{"compound": "LiLaBi (10-11) surface", "space_group": "P63/mmc, hexagonal", "method": "r²SCAN", "r2SCAN NH3(g) dissociative chemisorption barrier [eV]": 0.00, "dissociation barrier of adsorbed NH3 (r2SCAN) [eV]": 0.60, "r2SCAN saddle-point energy for NH3 dissociation [eV]": -0.21, "Ead (intact NH3, r2SCAN) [eV]": -0.81, "DFT-r2SCAN energy of side-by-side NH3 dissociation products [eV]": -2.67}
{"compound": "BaCoN (110) surface", "space_group": "Cmcm, orthorhombic", "method": "r²SCAN", "r2SCAN NH3(g) dissociative chemisorption barrier [eV]": 0.00, "dissociation barrier of adsorbed NH3 (r2SCAN) [eV]": 0.28, "r2SCAN saddle-point energy for NH3 dissociation [eV]": -0.27, "Ead (intact NH3, r2SCAN) [eV]": -0.54, "DFT-r2SCAN energy of side-by-side NH3 dissociation products [eV]": -0.73}
{"compound": "Lu3Cu4Sn4", "space_group": "C2/m", "system": "(20-1) surface", "method": "r²SCAN", "remark": "on (20−1), with the saddle 0.07 eV below the gas", "r2SCAN NH3(g) dissociative chemisorption barrier [eV]": 0.00}
{"compound": "BaAg (101) surface", "space_group": "Pnma, orthorhombic", "method": "r²SCAN", "r2SCAN NH3(g) dissociative chemisorption barrier [eV]": 0.20, "dissociation barrier of adsorbed NH3 (r2SCAN) [eV]": 0.84, "r2SCAN saddle-point energy for NH3 dissociation [eV]": 0.20, "Ead (intact NH3, r2SCAN) [eV]": -0.64, "DFT-r2SCAN energy of side-by-side NH3 dissociation products [eV]": -1.37}
{"compound": "CaGe", "space_group": "Pnma", "system": "(101) surface", "method": "r²SCAN", "r2SCAN NH3(g) dissociative chemisorption barrier [eV]": 0.00, "dissociation barrier of adsorbed NH3 (r2SCAN) [eV]": 0.58, "r2SCAN saddle-point energy for NH3 dissociation [eV]": -0.27, "Ead (intact NH3, r2SCAN) [eV]": -0.84, "DFT-r2SCAN energy of side-by-side NH3 dissociation products [eV]": -1.58}
{"compound": "LaNiAl2 (010) surface", "space_group": "Cmcm, orthorhombic", "method": "r²SCAN", "remark": "on (010), with the saddle 0.18 eV below the gas", "r2SCAN NH3(g) dissociative chemisorption barrier [eV]": 0.00}
{"compound": "BaMg2Si2", "space_group": "I4/mmm", "system": "(103) surface", "method": "r²SCAN", "remark": "on (103), nearest to Mg and Si", "r2SCAN NH3(g) dissociative chemisorption barrier [eV]": 0.03, "dissociation barrier of adsorbed NH3 (r2SCAN) [eV]": 0.90, "r2SCAN saddle-point energy for NH3 dissociation [eV]": 0.03, "DFT-r2SCAN energy of side-by-side NH3 dissociation products [eV]": -1.02}
{"compound": "LuCo2Si2", "space_group": "I4/mmm", "system": "(001) surface", "method": "r²SCAN", "remark": "on the Lu side of (001), nearest to Lu and Si", "r2SCAN NH3(g) dissociative chemisorption barrier [eV]": 0.04, "dissociation barrier of adsorbed NH3 (r2SCAN) [eV]": 1.02, "r2SCAN saddle-point energy for NH3 dissociation [eV]": 0.04}
{"compound": "LaCuAs2", "space_group": "P4/nmm", "system": "(102) surface", "method": "r²SCAN", "remark": "on (102), with the saddle 0.05 eV below the gas", "r2SCAN NH3(g) dissociative chemisorption barrier [eV]": 0.00}
{"compound": "LiBaBi (10-10) surface", "space_group": "P63/mmc, hexagonal", "method": "r²SCAN", "r2SCAN NH3(g) dissociative chemisorption barrier [eV]": 0.49, "dissociation barrier of adsorbed NH3 (r2SCAN) [eV]": 1.16, "r2SCAN saddle-point energy for NH3 dissociation [eV]": 0.49, "Ead (intact NH3, r2SCAN) [eV]": -0.67, "DFT-r2SCAN energy of side-by-side NH3 dissociation products [eV]": -0.12}
{"compound": "PrNi2Si2 (001) surface", "space_group": "I4/mmm, tetragonal", "method": "r²SCAN", "remark": "on the Pr side of (001), nearest to Pr and Si", "r2SCAN NH3(g) dissociative chemisorption barrier [eV]": 0.21, "dissociation barrier of adsorbed NH3 (r2SCAN) [eV]": 0.96, "r2SCAN saddle-point energy for NH3 dissociation [eV]": 0.21, "DFT-r2SCAN energy of side-by-side NH3 dissociation products [eV]": -1.20}
{"compound": "YNiAl2", "space_group": "Cmcm", "system": "(010) surface", "method": "r²SCAN", "r2SCAN NH3(g) dissociative chemisorption barrier [eV]": 0.00, "dissociation barrier of adsorbed NH3 (r2SCAN) [eV]": 0.63, "r2SCAN saddle-point energy for NH3 dissociation [eV]": -0.41, "Ead (intact NH3, r2SCAN) [eV]": -1.05, "DFT-r2SCAN energy of side-by-side NH3 dissociation products [eV]": -2.23}
{"compound": "Sc3Cu4Ge4 (121) surface", "space_group": "Immm, orthorhombic", "method": "r²SCAN", "remark": "on (121), with the saddle 0.02 eV below the gas", "r2SCAN NH3(g) dissociative chemisorption barrier [eV]": 0.00}